Simulation summary

formula  symmetry  system  method  remark  result
BiGe2SbS5  -  sheet  GGA-PBE  doubtful  ionization potential 5.7 eV
trigonal hafnium molybdenum nitride (HfMoN2)  P3m1  -  SCAN  -  density of states within about 0.4 eV of the Fermi level 0.379 states/eV per atom
monoclinic Nb4VC2N3  Cm  biaxially strained by -1% in the (001) plane  PET-OMat-S (machine-learned potential)  -  volume 11 Å³/atom
orthorhombic tungsten vanadium oxide (WV3O8)  Cmmm  -  rev-vdW-DF2+U  -  largest spin moment on one atom 1.796 μB
hexagonal lead mercury sulfide (Pb5HgS6)  P-6m2  -  DFT-LDA  -  lowest optical phonon at the zone centre (negative if imaginary) 21.03 cm⁻¹
trigonal MgGeN2  P3m1  -  GGA-PBEsol  without LO-TO splitting  highest zone-center phonon 819 cm-1
orthorhombic yttrium scandium aluminum nitride (YScAlN3)  Amm2  -  PET-OMat-S (machine-learned potential)  -  volume 12 Å³/atom
tetragonal Ca2Cr2BO7  P-42_1m  -  PBE+U  -  volume 12 Å³/atom
tetragonal ordered Hf0.5Zr0.5O2  I4_1/a  -  MACE-MPA-0+D3(BJ) (machine-learned potential)  -  energy relative to the C2/m structure -23.74 meV/atom
orthorhombic ruthenium silicide (Ru5Si3)  Pbam  +1.2% uniaxial strain parallel to [001]  DFT-LDA  -  density of states within about 0.4 eV of the Fermi level 0.713 states/eV per atom; energy relative to the unstrained cell 1.909 meV/atom; uniaxial stress, positive in tension 3.892 GPa
orthorhombic TiSeS  Imma  -  PET-OMat-S (machine-learned potential)  -  volume 21 Å³/atom
lanthanum iodide (LaI2)  -  sheet  r²SCAN  -  density of states within about 0.2 eV of the Fermi level 0.374 states/eV per atom
rhombohedral LaIn2BO6  R32  -  MACE-MPA-0 (machine-learned potential)  -  elastic constant C44 15.96 GPa; Poisson's ratio (Hill average) 0.413; longitudinal speed of sound in a polycrystal 4.492 km/s; transverse speed of sound in a polycrystal 1.727 km/s; elastic Debye temperature 247.1 K
spinel CdAl2S4  -  -  GGA-PBEsol  -  lowest optical phonon at the zone centre (negative if imaginary) 96.40 cm⁻¹; mean electronic relative permittivity 6.491; long-wavelength refractive index (mean over directions) 2.548; birefringence (extraordinary less ordinary index) 0.000
cubic Pt-Mg compound PtMg2  Fm-3m  -  SCAN  -  volume 20 Å³/atom
GeBi2Sb2Te7  P-3m1  -  GLLB-SC  -  hole mass (harmonic mean over directions) 0.077 m_e